Compound & System & Method & Remark & Result \\
\hline
(0001) face of bare rhenium & ordered monolayer of the phosphonic acid C12H27O3P (R-PO(OH)2 → RPO3H* + ½ H2, R = dodecyl) & BEEF-vdW on rev-vdW-DF2 geometries & this kind of calculation missed its lab check & molecular areal density of lowest energy per molecule (candidates 3.81, 4.36 and 5.08) 4.36 molecules/nm² \\
(111) face of bare platinum & ordered monolayer of the thiol C2H6S (R-SH → RS* + ½ H2, R = ethyl) & rev-vdW-DF2 & this kind of calculation missed its lab check & molecular areal density of lowest energy per molecule (candidates 3.75, 4.28 and 5) 3.75 molecules/nm² \\
4H-SiC(0001):OH, with a 1:1 ratio of OH to top-layer Si atoms & ordered monolayer of the silanetriol C2H8O3Si (O-H* + R-Si(OH)3 → O-Si(OH)2R* + H2O, R = ethyl) & rev-vdW-DF2 & this kind of calculation missed its lab check; on the hexagonally stacked one of this polytype's two terraces; the silanes aren't cross-linked & molecular areal density of lowest energy per molecule (candidates 3.49, 4.07 and 4.88) 3.49 molecules/nm² \\
(111) face of bare silver & ordered monolayer of the phosphonic acid C12H11O3P (R-PO(OH)2 → RPO3H* + ½ H2, R = biphenyl-4-yl) & BEEF-vdW on rev-vdW-DF2 geometries & this kind of calculation missed its lab check & molecular areal density of lowest energy per molecule (candidates 3.47, 3.97 and 4.63) 3.47 molecules/nm² \\
(111) face of bare rhodium & ordered monolayer of the carboxylic acid C13H23F3O2 (R-COOH → RCOO* + ½ H2, R = 12,12,12-trifluorododecyl) & BEEF-vdW on rev-vdW-DF2 geometries & this kind of calculation missed its lab check & molecular areal density of lowest energy per molecule (candidates 3.22, 4.02 and 4.6) 4.02 molecules/nm² \\
bare Au(111) & ordered monolayer of the phosphonic acid C6H6F9O3P (R-PO(OH)2 → RPO3H* + ½ H2, R = 1H,1H,2H,2H-perfluorohexyl) & r2SCAN+rVV10 on rev-vdW-DF2 geometries & this kind of calculation missed its lab check; without the herringbone reconstruction & molecular areal density of lowest energy per molecule (candidates 2.29, 2.75 and 3.43) 3.43 molecules/nm² \\
uncoated ZrN(100) substrate & ordered monolayer of the amine C18H39N (R-NH2 → RNH2*, R = octadecyl) & r2SCAN+rVV10 on rev-vdW-DF2 geometries & this kind of calculation missed its lab check & molecular areal density of lowest energy per molecule (candidates 3.18, 3.82 and 4.77) 3.82 molecules/nm² \\
bare monoclinic ZrO2(001) & ordered monolayer of the phosphonic acid C8H19O3P (R-PO(OH)2 → RPO3H* + H*, R = octyl, H* on a surface anion) & BEEF-vdW on rev-vdW-DF2 geometries & this kind of calculation missed its lab check; at one density or more, protons moved, so the layer isn't quite the equation's product; at one density or more, includes a rearrangement of the surface & surface density that minimises the energy per molecule, of the two values 2.48 and 3.73 2.48 molecules/nm² \\